PtAg2 (P-3m1)
functional: r²SCAN+SOC
remark: doubtful: it includes the strain energy of another functional's geometry
formation energy per atom: -0.05 eV atom⁻¹